{"formula": "fluorinated m-ZrO₂(-111), F areal density 18.0 × 10¹⁴ cm⁻²", "case": "reaction Zr(NMe3)* + 4 F* → Zr vacancy + ZrF4(NMe3)(g) at a top Zr atom (originally bonded to 6 F; already out on the surface, 6.4 Å from its lattice site), in a rebuilt form of the surface, 1.33 nm² cell", "xc": "ωB97M-V//r2SCAN+rVV10", "remark": "not checked against measurements; the surface has many rebuilt forms, and lower ones may exist; the surface is metastable, as it has a lower form", "ΔE_des of the etch product [eV]": 3.25}